Computed values

- InYSr (space group P6₃/mmc, #194): DFT-r2SCAN shear modulus μ 28 GPa, Young modulus 67 GPa
- AlMg₂AgS₄ (space group I-42m, #121): DFT-r2SCAN shear modulus μ 21 GPa, Young modulus 58 GPa
- SnNi₈ (space group I4/mmm, #139): DFT-r2SCAN shear modulus μ 84 GPa, Young modulus 222 GPa
- PtSr₃Sb₂ (space group Pnma, #62): r²SCAN+rVV10 shear modulus μ 25 GPa, Young modulus 64 GPa
- GdB₂O₅H (space group P2₁/c, #14): DFT-r2SCAN shear modulus μ 18 GPa, Young modulus 46 GPa
- K₃I₂Br (space group P-3m1, #164): DFT-r2SCAN shear modulus μ 7 GPa, Young modulus 18 GPa
- SnZnCu₂Se₂S₂ (space group C2, #5): DFT-r2SCAN shear modulus μ 29 GPa, Young modulus 77 GPa
- Mo₂WO₆ (space group P4₂/mnm, #136): r²SCAN+U+rVV10 shear modulus μ 75 GPa, Young modulus 203 GPa